First-principles data

formula	space group	system	method	remark	result
rhombohedral MgTe	R3m	+0.5% biaxial strain in the (0001) plane	PBEsol	-	frequency of the lowest Γ-point optical mode (negative values denote imaginary frequencies) 33.72 1/cm; average lattice thermal conductivity at 300 K 8.058 W m⁻¹ K⁻¹; lattice contribution to the thermal conductivity normal to the c axis at 300 K 8.122 W m⁻¹ K⁻¹; lattice thermal conductivity parallel to c (300 K) 7.930 W m⁻¹ K⁻¹; directionally averaged lattice thermal conductivity at 300 K without isotope scattering 8.278 W m⁻¹ K⁻¹
orthorhombic CaSn2Se3	Immm	+0.75% shear strain between [001] and [010]	HSE06	doubtful: the cell may not be fully relaxed	frequency of the lowest Γ-point optical mode (negative values denote imaginary frequencies) -41.05 1/cm
ZrGe2N4	R3m	-	PET-OMAD-S+D3(BJ) (machine-learned potential)	-	frequency of the lowest Γ-point optical mode (negative values denote imaginary frequencies) 104.0 1/cm; average lattice thermal conductivity at 300 K 5.732 W m⁻¹ K⁻¹; lattice contribution to the thermal conductivity normal to the c axis at 300 K 4.938 W m⁻¹ K⁻¹; lattice thermal conductivity parallel to c (300 K) 7.320 W m⁻¹ K⁻¹; directionally averaged lattice thermal conductivity at 300 K without isotope scattering 5.808 W m⁻¹ K⁻¹
CdZnSeTe	P3m1	-3% biaxial strain in the (0001) plane	Stillinger-Weber (force field)	-	frequency of the lowest Γ-point optical mode (negative values denote imaginary frequencies) 40.60 1/cm
tetragonal YIn2Al	P4/mmm	-	vdW-DF2	-	frequency of the lowest Γ-point optical mode (negative values denote imaginary frequencies) 71.85 1/cm
monoclinic ordered Hf0.5Zr0.5GeO4	Cm	at 15 GPa	r2SCAN	-	frequency of the lowest Γ-point optical mode (negative values denote imaginary frequencies) 85.53 1/cm; ε∞ (isotropic average) 3.855; orientationally averaged refractive index in the long-wavelength limit 1.964
cubic Cs2NaAlF6	Fm-3m	-	HSE06	-	frequency of the lowest Γ-point optical mode (negative values denote imaginary frequencies) 81.64 1/cm
Rb5KO2Te	P4/mmm	-	PBEsol	-	frequency of the lowest Γ-point optical mode (negative values denote imaginary frequencies) 38.59 1/cm